First-principles data

| Compound | Space group | Case | Functional | Remark | Result |
|---|---|---|---|---|---|
| Ta2OsB2 | P4/mnc | r2SCAN structure | PBEsol | - | ballistic conductance per unit area across the (001) plane 0.423 ×10¹⁵ S/m²; ballistic conductance per unit area across the (100) plane 0.421 ×10¹⁵ S/m²; ballistic conductance per unit area across the (110) plane 0.413 ×10¹⁵ S/m²; ballistic conductance per unit area across the (101) plane 0.430 ×10¹⁵ S/m²; ballistic conductance per unit area across the (111) plane 0.429 ×10¹⁵ S/m² |
| *CHCCHCHCHCHO → *CHCCHCCHCHO + *H over Ru(0001) | - | - | RPBE//rev-vdW-DF2 | - | barrier height from the adsorbed reactant to the transition state 0.41 eV |
| CaF2 | Fm-3m | vacancy of Ca next to interstitial H, in its lowest form at each charge | r2SCAN | not checked against measurements | V_rel (q = 0) 3.7 Å^3 |
| bare NiSi(010), in the setting Pnma, whose b is the shortest axis | - | Cl atom (in Cl4Mo; bonded to Mo, and to Ni of the surface) of reacted MoCl5 (split into Cl4Mo (on Ni and Si) and Cl (on Si)), coverage 0.89 per nm² | PBEsol ΔSCF on r2SCAN+rVV10 geometries | not checked against measurements; the thin slab distorts; the surface is metastable, as it has a lower form; other products may be lower | Cl 2p3/2 BE shift (after adding the work function of the surface without adsorbates, reference: Cl attached to H in HCl vapor) -4.23 eV |
| gaseous ReOF2 | - | name: difluorooxorhenium | r2SCAN-D4//ωB97X-D3(BJ) | not checked against measurements; a ground state's spin is unsure | adiabatic ionization energy (AIE) 9.44 eV; EA_ad 1.55 eV; vertical detachment energy of the anion 2.38 eV |
| monoclinic HfO2(010) between W(110) electrodes with 5.6 more O per nm² | - | O atom (bonded to 2 Hf at 2.09 to 2.21 Å and 2 W at 2.17 to 2.23 Å; 1.8 Å into the monoclinic HfO2(010) from the electrode's outer plane) in a stack | PBEsol ΔSCF on r2SCAN geometries | atoms' shifts narrowly missed their lab check; one small model of the interface; the shift's zero is unsure by a few tenths of an eV | O 1s XPS chemical shift referenced to the average binding energy of sites 3 to 5.5 Å from the metal in monoclinic HfO2(010) 0.03 eV; initial-state part of ΔEB(O 1s) w.r.t. the mean EB of sites 3–5.5 Å from the metal in monoclinic HfO2(010) 0.61 eV; contribution of final-state effects to the oxygen 1s core-level shift, measured from the mean line of atoms lying 3 to 5.5 Å from the metal in monoclinic HfO2(010) -0.58 eV |
| first intermediate of Si–O bond scission in Si(OH)F2-OSiH3 (SiO2 cluster model) by aqueous H2F3⁻ | - | 3 further explicit waters, etchant at 1 mol/L, associative path; at this point: adduct | ωB97M-V/SMD//B3LYP-D4 | - | Si–O(leaving group) Wiberg bond index 0.64; charge of the central Si in Knizia's intrinsic atomic orbital scheme 1.99 e; leaving-oxygen IAO charge -1.01 e |
| gaseous SbH2(tBu) | - | - | PBE0-D3(BJ) | - | central-atom-to-ligand Sb-H distance 1.713 angstrom; central-atom-to-ligand Sb-C distance 2.198 angstrom; intrinsic atomic orbital partial charge on the central antimony 0.37 e; central-atom Sb charge from Bader charge analysis 0.95 e |
| rutile SnO2 | P42/mnm | Rh on Sn's site | HSE06 | - | Rh–O nearest-neighbour bond length for charge +1 1.95 angstrom; Rh displacement from the ideal lattice site, charge state +1 0.00 angstrom; Rh–O nearest-neighbour bond length for charge 0 1.97 angstrom; Rh displacement from the ideal lattice site, charge state 0 0.00 angstrom; Rh–O nearest-neighbour bond length for charge -1 2.05 angstrom; Rh displacement from the ideal lattice site, charge state -1 0.00 angstrom |
| aqueous cleavage of the Ga-O bond of Ga(OH)2(H2O)-OSn(OH)3 (a cluster model of an oxide of In, Ga, Zn or Sn, such as IGZO or ITO) by oxalic acid | - | 3 additional explicit H₂O, etchant at 1 mol L⁻¹, path starting with binding of the new group at the metal center | LC-ωPBE-D3(BJ)/SMD//B3LYP-D4 | this method missed its lab check; the change with temperature is unreliable; the metal has fewer neighbors than in many solids, so may react far more easily than its film; the metal may hold too few waters; ωB97M-V's barriers on metals are below measured ones; forms with a further bridge, which can be much lower, were left out | common logarithm of the transition-state theory (TST) rate per bond per second in 1 molar etchant at 80 °C 3.5 |
| the reaction CH2CHCHCH2O* → CH2CHCHCH2* + O* on Rh(211) | - | - | rev-vdW-DF2 | - | breaking C-O bond distance at the TS 1.94 angstrom; imaginary frequency of the transition state (magnitude, rigid slab) 434 1/cm; net atomic Bader charges summed over the adsorbate in the transition state -0.62 e; ΔZPE‡ (forward) -0.07 eV |
| Si(100)-(2×1), with one Cl on each dimer atom, after replacing 0.8 Cl per nm² by F | - | removal of one surface atom as SiF(g), 1.18 nm² cell | rev-vdW-DF2//r2SCAN+rVV10 | not checked against measurements; an upper bound | lowest removal energy found among the sites, with any ligands supplied by the surface 5.64 eV |
| rutile TiO2 with 1 Ti replaced by Mg and 1 oxygen vacancy in a supercell of 8 formula units | - | (101) epilayer commensurately strained on SnO2, most stable atomic arrangement identified, sp. gr. P1, crystallographic axes of ideal rutile | PBEsol on r2SCAN+rVV10 geometries | not checked against measurements; for one orientation of the dopants | average Born effective charge of O along the a axis -2.55 e; site-averaged b-axis Born effective charge of oxygen -2.53 e; average Born effective charge of O along the c axis -3.09 e |
| amorphous Si3N4 with 4.3 NH2 and 4.3 NH per nm² | - | reaction N-H* + Ru(C6H6)(chd) → N-Ru(C6H6)(chd·H)* (Ru(C6H6)(chd) = (benzene)(1,3-cyclohexadiene)ruthenium), 1.16 nm² cell | r2SCAN+rVV10 | this method missed its lab check on barriers; a lower path may exist; its edge-sharing tetrahedra may be unusually reactive; one patch of a glass that a learned potential made; other bonds change too; the slab has a lower form | activation barrier from the adsorbed state 1.84 eV; transition-state energy relative to the separated reactants 0.92 eV |
| polar orthorhombic (Pca21) Hf0.5Zr0.5O2 with Sr on 6.25% of the cation sites and compensating vacancies on 3.12% of the O sites | - | (111) film at -2% biaxial strain, one quasi-random Hf15Zr15Sr2O62 cell | r2SCAN+rVV10 | - | effective coordination number around Sr 6.5; d_mean(Sr), bond length 2.449 angstrom; effective coordination number around Hf 6.6; d_mean(Hf), bond length 2.113 angstrom; effective coordination number around Zr 6.4; d_mean(Zr), bond length 2.124 angstrom |
| cubic diindium trioxide | - | gold hopping between interstitial positions, path: the lowest for long-range travel, charge +1 | r2SCAN | not checked against measurements | lowest eigenvalue of the saddle-point elastic dipole tensor relative to the orientation-averaged ground state (positive for lattice expansion) -2.1 eV; intermediate principal component of the activation elastic dipole, saddle point minus orientation-averaged ground state (positive if it expands the crystal) 5.1 eV; largest principal value of the saddle-point elastic dipole tensor relative to the orientationally averaged ground-state dipole tensor (positive for lattice expansion) 11.1 eV |
| an isolated pair of neutral Ca and Ti atoms | - | lowest electronic state found, relative to the separate atoms | scalar-relativistic Hartree-Fock | not checked against measurements | energy relative to the separated atoms at R = 1.8 Å 6.730 eV; energy relative to the separated atoms at R = 2 Å 4.445 eV; energy relative to the separated atoms at R = 2.2 Å 2.995 eV; energy relative to the separated atoms at R = 2.4 Å 2.048 eV |
| monoclinic (P21/c) Hf0.5Zr0.5O2 with C on 6.25% of the cation sites | - | stress-free, one quasi-random Hf15Zr15C2O64 cell | HSE06 on r2SCAN+rVV10 geometries | not checked against measurements | calculated bandgap (counting any defect levels) 5.5 eV |
| gas-phase dissociative ionization e⁻ + AlF3(OMe2) → AlF3⁺ + Me2O + 2 e⁻ | - | - | PBE0-D3(BJ)//ωB97X-D3(BJ) | not checked against measurements | thermochemical reaction threshold ΔE(0 K) 15.45 eV |
| gaseous ReH2 | - | name: rhenium dihydride | PBE0-D3(BJ)//ωB97X-D3(BJ) | not checked against measurements; a ground state's spin is unsure | IP_vert 8.82 eV; adiabatic ionization energy (AIE) 7.55 eV; electron affinity (vertical) 1.18 eV; EA_ad 1.24 eV |
| H2O2 adsorbate on an unpassivated Si0.5Ge0.5(100) substrate, p(2×2) buckled-dimer reconstruction | - | coverage 0.82 per nm², reacted: split into OH (on Ge and Si) and OH (on Si), 1 O-O bond opened | r2SCAN+rVV10 | this method missed its lab check; one random arrangement of the alloy; other products may be lower | reactive chemisorption energy, gas-phase reference (negative = exothermic) -6.22 eV |
| gas-phase reaction TaI → Ta + I | - | - | a collision-limit estimate on PBE0-D3(BJ) | not checked against measurements; spin-orbit coupling is treated only roughly; a ground state's spin is unsure | upper bound on log10(k∞/s⁻¹) at 200 °C -14.8; upper bound on log10(k∞/s⁻¹) at 300 °C -9.7; upper bound on log10(k∞/s⁻¹) at 400 °C -6.2 |
| amorphous Al2O3 with 7.2 OH/nm² | - | reaction O-H* + Mo(PhEt)2 → O-Mo(PhEt)(PhEt·H)* (Mo(PhEt)2 = bis(ethylbenzene)molybdenum) at a full inhibitor layer of butylphosphonic acid (bound by BuPO3H2 + OH* → PC4H10O3* + H2O; 5.4 per nm²), 1.11 nm² surface unit cell, gas-phase pressure of 10 Pa | transition-state theory on rev-vdW-DF2//r2SCAN+rVV10 | not checked against measurements; a surface atom is drawn up, over an unknown barrier; crowded by its periodic images; from a constrained structure, not a true saddle; one patch of a glass that a learned potential made; the reference layer relaxed to a lower form; the slab has a lower form; with estimated vibrations | base-10 logarithm of the unimolecular rate constant from the adsorbed state in s⁻¹ at 250 °C -146.6 |
| low-density a-InGaZnO4 model with ρ = 5.24 g·cm⁻³ | - | 14 non-hydroxyl O atoms (those within 4 Å of the defect) at an O vacancy holding two H (charge +2; as one H on metal and a hydroxyl; the missing O was bonded to 2 In and 1 Ga; nearest metals Ga at 1.8 Å, In at 2.3 Å, In at 2.4 Å, Ga at 3.2 Å and In at 3.4 Å) | r2SCAN | not checked against measurements; a learned potential made the glass; without the cell's charged background, about 0.2 eV higher per unit of positive charge | average initial-state O 1s core-level binding energy shift relative to the same atoms in the defect-free structure 0.35 eV |